W₂Mo₂S₅Te₃ (No. 156) (-0.8% uniaxial strain along [11-20]) was studied in r2SCAN+D3(BJ) (remark: doubtful: the gap is so narrow that the bands may be crossed or inverted), where its theoretical energy gap equals 0.10 eV. Pb3Sn3S2Se4 (P-3m1) was studied in DFT (r2SCAN), where its minimum optical phonon frequency ω_min at the Γ point (imaginary modes negative) equals -36.20 cm⁻¹.